Calculated properties

| compound | theory | remark | reaction energy of In-for-Si substitution by InH3 gas, with 3/2 H2(g) and solid Si as by-products [eV] | seg. energy (ref. like site at depth 4.1 Å, negative favors this site) [eV] |
|---|---|---|---|---|
| Si-terminated NbSi2(10-12) with one Si atom in the surface plane replaced by In | RPBE on rescaled rev-vdW-DF2 geometries | the same calculation in rev-vdW-DF2 missed its lab check on pure metals | -1.14 | -1.44 |